Calculated properties

SrCaMg4Al4N8 [#1], +1.5% (001) biaxial strain
functional: hybrid DFT (HSE06)
unit cell dimension a: 6.072 angstrom
cell parameter along the b axis: 6.083 angstrom
unit-cell parameter c: 6.542 angstrom
calculated density: 3.320 g cm⁻³
nearest-neighbor distance averaged over all atoms: 2.011 angstrom
minimum first-shell distance around Sr: 2.663 angstrom

tungsten pentoxide [#15]
functional: DFT (r2SCAN)
unit cell dimension a: 12.75 angstrom
cell parameter along the b axis: 4.842 angstrom
unit-cell parameter c: 5.425 angstrom
calculated density: 9.075 g cm⁻³
nearest-neighbor distance averaged over all atoms: 1.886 angstrom
angle between the a and c axes of the conventional cell: 101.8 °

Sr2Ni2SnSi3 [#8]
functional: DFT (r2SCAN)
unit cell dimension a: 8.831 angstrom
cell parameter along the b axis: 8.337 angstrom
unit-cell parameter c: 8.858 angstrom
calculated density: 5.211 g cm⁻³
nearest-neighbor distance averaged over all atoms: 2.573 angstrom
angle between the a and c axes of the conventional cell: 104.4 °

CoNiB2 [Amm2]
functional: DFT-PBEsol
unit cell dimension a: 2.976 angstrom
cell parameter along the b axis: 2.871 angstrom
unit-cell parameter c: 7.216 angstrom
calculated density: 7.502 g cm⁻³
nearest-neighbor distance averaged over all atoms: 1.932 angstrom

Al7P4Sb3 [R3m]
functional: DFT (r2SCAN)
unit cell dimension a: 4.078 angstrom
unit-cell parameter c: 70.33 angstrom
calculated density: 3.336 g cm⁻³
nearest-neighbor distance averaged over all atoms: 2.444 angstrom

Ba2WInO6 [#225]
functional: DFT (r2SCAN)
unit cell dimension a: 8.276 angstrom
calculated density: 7.844 g cm⁻³
nearest-neighbor distance averaged over all atoms: 2.186 angstrom

carbon diselenide [#64], at a pressure of 3 GPa
functional: r2SCAN+rVV10
unit cell dimension a: 5.957 angstrom
cell parameter along the b axis: 5.402 angstrom
unit-cell parameter c: 8.619 angstrom
calculated density: 4.070 g cm⁻³
nearest-neighbor distance averaged over all atoms: 1.692 angstrom
minimum first-shell distance around C: 1.692 angstrom

PrAgAl3 [I4mm]
functional: DFT-PBEsol
unit cell dimension a: 4.256 angstrom
calculated density: 5.466 g cm⁻³
nearest-neighbor distance averaged over all atoms: 2.653 angstrom
minimum first-shell distance around Pr: 3.170 angstrom
d_max from Pr to its first coordination shell: 3.610 angstrom

HfZr2S2Te3Se [P1], Cm order with 31% unlike pairs
functional: r2SCAN+D3(BJ)
unit cell dimension a: 3.843 angstrom
cell parameter along the b axis: 7.614 angstrom
unit-cell parameter c: 9.395 angstrom
calculated density: 5.826 g cm⁻³
nearest-neighbor distance averaged over all atoms: 2.674 angstrom

CrPt2Cd [#123]
functional: DFT (r2SCAN)
unit cell dimension a: 2.847 angstrom
unit-cell parameter c: 7.738 angstrom
calculated density: 14.68 g cm⁻³
nearest-neighbor distance averaged over all atoms: 2.722 angstrom
minimum first-shell distance around Pt: 2.680 angstrom
d_max from Pt to its first coordination shell: 2.909 angstrom

In3TiSn2O6 [C2/m]
functional: DFT (r2SCAN)
unit cell dimension a: 13.32 angstrom
cell parameter along the b axis: 9.683 angstrom
unit-cell parameter c: 5.643 angstrom
calculated density: 6.689 g cm⁻³
nearest-neighbor distance averaged over all atoms: 2.108 angstrom
angle between the a and c axes of the conventional cell: 98.15 °

carbon dioxide-I, at a pressure of 8 GPa
functional: HSE06+D3
unit cell dimension a: 5.050 angstrom
calculated density: 2.269 g cm⁻³
nearest-neighbor distance averaged over all atoms: 1.157 angstrom
minimum first-shell distance around C: 1.157 angstrom
d_max from C to its first coordination shell: 1.157 angstrom
(V − V_0)/V_0: -29.10 %
measured: CO2 (C2 type, Pa-3) at ambient pressure: a = 5.63 Å; CO2 (solid, Pa-3) at ambient pressure: density = 1.6 g/cm³ (solid CO2, low temperature)

VTiNbS6 [#8]
functional: rev-vdW-DF2
unit cell dimension a: 17.01 angstrom
cell parameter along the b axis: 3.277 angstrom
unit-cell parameter c: 6.225 angstrom
calculated density: 3.860 g cm⁻³
nearest-neighbor distance averaged over all atoms: 2.410 angstrom
angle between the a and c axes of the conventional cell: 107.8 °

Fe5Co4Si3 [Imm2]
functional: DFT (r2SCAN)
unit cell dimension a: 3.938 angstrom
cell parameter along the b axis: 11.82 angstrom
unit-cell parameter c: 5.570 angstrom
calculated density: 7.673 g cm⁻³
nearest-neighbor distance averaged over all atoms: 2.404 angstrom

Ti3Pt3Ge2Si [#44]
functional: DFT (r2SCAN)
unit cell dimension a: 4.186 angstrom
cell parameter along the b axis: 12.57 angstrom
unit-cell parameter c: 5.924 angstrom
calculated density: 9.614 g cm⁻³
nearest-neighbor distance averaged over all atoms: 2.539 angstrom

Mg3P2O8 [Cmce], -1% biaxial strain in the (001) plane
functional: DFT (r2SCAN)
unit cell dimension a: 5.825 angstrom
cell parameter along the b axis: 10.79 angstrom
unit-cell parameter c: 7.968 angstrom
calculated density: 3.485 g cm⁻³
nearest-neighbor distance averaged over all atoms: 1.648 angstrom
minimum first-shell distance around P: 1.532 angstrom
measured: unstrained Mg3P2O8 (farringtonite, P21/c): density = 2.74 g/cm³ (measured specific gravity)

Zr6MnSn2 [#189], at a pressure of 8 GPa
functional: DFT (r2SCAN)
unit cell dimension a: 7.849 angstrom
unit-cell parameter c: 3.403 angstrom
calculated density: 7.681 g cm⁻³
nearest-neighbor distance averaged over all atoms: 2.781 angstrom
minimum first-shell distance around Zr: 2.560 angstrom
d_max from Zr to its first coordination shell: 3.403 angstrom

ZrNb2Mn [#123], +1.5% [110] uniaxial strain
functional: DFT (r2SCAN)
unit cell dimension a: 3.091 angstrom
unit-cell parameter c: 7.274 angstrom
calculated density: 7.935 g cm⁻³
nearest-neighbor distance averaged over all atoms: 2.727 angstrom
minimum first-shell distance around Nb: 2.621 angstrom
d_max from Nb to its first coordination shell: 3.091 angstrom

K2VCl3F [#71], NM calculation
functional: DFT (r2SCAN)
unit cell dimension a: 4.005 angstrom
cell parameter along the b axis: 4.831 angstrom
unit-cell parameter c: 16.06 angstrom
calculated density: 2.720 g cm⁻³
nearest-neighbor distance averaged over all atoms: 2.523 angstrom

Na2SnBr4 [#65]
functional: DFT-PBEsol
unit cell dimension a: 8.384 angstrom
cell parameter along the b axis: 12.02 angstrom
unit-cell parameter c: 4.237 angstrom
calculated density: 3.767 g cm⁻³
nearest-neighbor distance averaged over all atoms: 2.968 angstrom

La6P3As2Bi [#12]
functional: DFT (r2SCAN)
unit cell dimension a: 19.14 angstrom
cell parameter along the b axis: 4.378 angstrom
unit-cell parameter c: 8.802 angstrom
calculated density: 5.949 g cm⁻³
nearest-neighbor distance averaged over all atoms: 3.039 angstrom
angle between the a and c axes of the conventional cell: 103.4 °

Zr2GeSiO8 [#82]
functional: DFT (r2SCAN)
unit cell dimension a: 4.812 angstrom
unit-cell parameter c: 10.56 angstrom
calculated density: 5.583 g cm⁻³
nearest-neighbor distance averaged over all atoms: 1.785 angstrom

Hf3RuRh2 [#123], at a pressure of 8 GPa
functional: DFT (r2SCAN)
unit cell dimension a: 3.227 angstrom
unit-cell parameter c: 9.436 angstrom
calculated density: 14.23 g cm⁻³
nearest-neighbor distance averaged over all atoms: 2.768 angstrom
minimum first-shell distance around Ru: 2.771 angstrom
d_max from Ru to its first coordination shell: 2.771 angstrom

Ag5In2 [#66]
functional: DFT (r2SCAN)
unit cell dimension a: 7.006 angstrom
cell parameter along the b axis: 12.71 angstrom
unit-cell parameter c: 6.035 angstrom
calculated density: 9.503 g cm⁻³
nearest-neighbor distance averaged over all atoms: 2.865 angstrom